Simulation summary

Calculations on MoRu2Co (P-6m2) with r2SCAN meta-GGA yield a net moment of 0.55 μB per atom. With DFT (PBEsol), we obtain for the (11$\bar{2}$0) surface plane of GdPPt (P$\bar{6}$m2) (4.1 Å film) a net moment of 2.34 μB per atom. Calculations on the (11$\bar{2}$0) surface plane of Cl$_6$MnTlV (P312) (9.5 Å film) with r2SCAN meta-GGA yield a net moment of 0.78 μB per atom. Calculations on the (0001) surface of CoNi2 (P-3m1) (18.0 Å film) with r2SCAN-L yield a net moment of 1.04 μB per atom. With r2SCAN meta-GGA, we obtain for the (101) surface of Cr5Al (P4/mmm) (10.9 Å film) (remark: doubtful) a net moment of 0.58 μB per atom. Calculations on MgNd2Ni2 (P4/mbm) with LDA+U yield a net moment of 1.26 μB per atom. Calculations on the (001) surface of MnIr2Ni6 (P-1) (10.8 Å film) with DFT-LDA (remark: not the ground state) yield a net moment of 0.51 μB per atom. With v2-sregTM, we obtain for Co$_2$Ni$_3$Pt$_2$ (C2/m) a net moment of 0.89 μB per atom. With r2SCAN meta-GGA, we obtain for Co$_2$Fe$_6$Ni$_6$PdPt (Fmm2) a net moment of 1.65 μB per atom. Experiment gives Fe (cubic) a saturation moment per atom of 2.22 μB (low temperature). Calculations on Fe (iron) (P6/mmm) with DFT (PBEsol) yield a net moment of 0.00 μB per atom. Calculations on the (100) surface of RhCo2Ni (I4/mmm) (3.6 Å film) with DFT (PBEsol) yield a net moment of 1.42 μB per atom. Calculations on CuMnSe$_3$Sr (Cmcm) with HSE06 hybrid DFT yield a net moment of 0.67 μB per atom.